Computed values

At the r²SCAN+rVV10 level, tricarbonyl(2,3-dimethylbutadiene)ruthenium adsorbed on F-terminated TiN(111) (a full F monolayer on the sites of the next N layer) (slab cell with a surface area of 0.93 nm²) shows a shortest distance from the molecule's H to the surface's F of 2.34 Å and a net Bader charge of the adsorbed molecule of 0.02 e.
According to r²SCAN+rVV10, bis(ethylbenzene)molybdenum adsorbed on amorphous SiO2 with 4.1 F per nm² (1.45 nm² cell) (remark: one patch of a glass that a learned potential made; the slab has a lower form) has a shortest distance from the molecule's H to the surface's F of 2.52 Å and a net Bader charge of the adsorbed molecule of 0.05 e.